Computed values

CsLiPbSe2 (0 0 1) (C2/m, no. 12), 9.8 Å film by r2SCAN+rVV10 -> surface energy 0.2 J/m²